{"compound": "h-BN", "space_group": "P63/mmc", "system": "O on N's site next to Si on B's site, at the measured lattice, charge +1, spin 1/2, about Cs symmetry, nucleus: B with 3 N at 1.44 to 1.46 Å, 3.13 Å from the atom with the most spin", "method": "r2SCAN on HSE06 geometries", "quadrupole coupling eQVzz/h of ¹¹B [MHz]": 3.77, "net spin on the atom (in its Voronoi cell) [electrons]": 0.018}